Formula  Symmetry  Case  Functional  r2SCAN superconducting transition temperature from isotropic Eliashberg theory including any spin-orbit correction [K]  Anisotropic Eliashberg Tc with the r2SCAN functional (incl. SOC correction, if any) [K]  r2SCAN electron-phonon coupling constant λ including any spin-orbit correction  r2SCAN logarithmically averaged phonon energy ħω_log, with the spin-orbit coupling correction if any [meV]  Electronic heat capacity coefficient calculated with r2SCAN, after any correction for spin-orbit interaction [mJ/(mol K²)]  λ⟨ω²⟩ [meV²]
Lu2Sc2SiBiTe2  C2/m  spin-orbit: if heavy  Eliashberg theory (on r2SCAN's linear response, with PBEsol's spin-orbit correction)  0.0  0.0  0.20  14.6  7.27  72